{"compound": "interstitial N at the (101) twin boundary of C54-TiSi2", "system": "1.24 nm⁻² solute, setting a < b < c", "method": "GGA-PBEsol", "remark": "not checked against measurements", "lowest segregation energy relative to the same kind of site in bulk TiSi2 (negative if bound) [eV]": -0.54}